MgPd2Si (Pnma), start: r²SCAN
functional: G₀W₀@r2SCAN
excited-electron lifetime at 2 eV from one-shot GW: 8.8 fs
G₀W₀ IMFP for 2 eV electrons: 4.9 nm
G0W0 quasiparticle lifetime of holes 2 eV below the Fermi level: 10.0 fs
hole λ_inel (2 eV, G₀W₀): 2.23 nm
G₀W₀ IMFP for 5 eV electrons: 1.6 nm

calcium ferrite-type strontium indium oxide
functional: r2SCAN meta-GGA
E_f: -2.2 eV per atom

Bi6IO12 (R-3)
functional: time-dependent r2SCAN
main peak position of the TDDFT energy-loss function: 20.1 eV

MnNi5As (P4/mmm)
functional: r2SCAN meta-GGA
total magnetic moment per atom: 0.7 μB/atom

RuSn (P213)
functional: Boltzmann equation in r2SCAN
off-diagonal share of the lattice thermal conductivity at 300 K from r2SCAN Boltzmann transport: 2.58 %
highest-to-lowest directional ratio of lattice thermal conductivity κl at 300 K obtained by solving the BTE with r2SCAN force constants: 1.00
minimum principal component of κph(300 K) from the BTE at the r²SCAN level: 5.02 W m-1 K-1
average frequency-normalised phonon linewidth at 300 K (Boltzmann transport, r2SCAN): 1.00 %
κl,avg (300 K, phonon BTE, r2SCAN): 5.02 W m-1 K-1
mean phonon thermal conductivity κph at 300 K and 50 nm grain size calculated with the r2SCAN functional: 3.2 W m-1 K-1

Zr5NiSn3 (P63/mcm)
functional: the Boltzmann equation for a metal (on r2SCAN's electron-phonon coupling, with PBEsol's spin-orbit correction)
electronic mean free path ℓ at T = 300 K from r²SCAN, with any spin–orbit coupling correction included: 1.3 nm
phonon-limited electrical resistivity at 300 K: 156.76 uOhm cm
electrical resistivity of a square nanowire 8 nm wide at 300 K (r2SCAN, with any SOC correction): 79.8 uOhm cm
Drude momentum relaxation time of electrons at 300 K in r2SCAN, with any spin-orbit coupling correction included: 3.8 fs
resistivity along the most resistive direction divided by that along the least resistive (r²SCAN, any spin-orbit correction included): 4.62
ρph(300 K) along the best-conducting direction (r2SCAN, SOC-corrected where applicable): 74.88 uOhm cm

GeAsS (P-1)
functional: TASK
calculated direct–fundamental bandgap difference (TASK): 0.77 eV

Cd2Si2As3P (C2)
functional: HSE06 hybrid DFT
calculated energy band gap: 1.7 eV